DFT results

Q: What does HISS give for nickel substituting for lanthanum in hexagonal La₂O₃ (P3̄m1) (net spin 4 μB at charge +1 and 3 μB at charge 0) (remark: the same atoms are lower as another defect; such values missed their lab check)?
A: The lattice relaxation energy in charge state +1, starting from the relaxed structure of charge state 0 is 1.14 eV, the Huang–Rhys factor in charge state +1, starting from the geometry of charge state 0 is 41, the effective harmonic phonon energy of the q = +1 potential energy curve in the +1/0 configuration coordinate diagram is 23 meV, the lattice relaxation energy in charge state 0, starting from the relaxed structure of charge state +1 is 1.25 eV, the Huang–Rhys factor in charge state 0, starting from the geometry of charge state +1 is 41 and the effective harmonic phonon energy of the q = 0 potential energy curve in the +1/0 configuration coordinate diagram is 26 meV.

Q: What does r2SCAN with semicore states give for an O atom (bonded to 1 In, 2 Ga and 1 Zn at 1.86 to 2.32 Å) in a-InGaZnO (In:Ga:Zn = 3:2:1) (defect-free, quenched sample 5) (remark: such values missed their lab check; a learned potential made the glass)?
A: The C_Q(¹⁷O) is -3.22 MHz.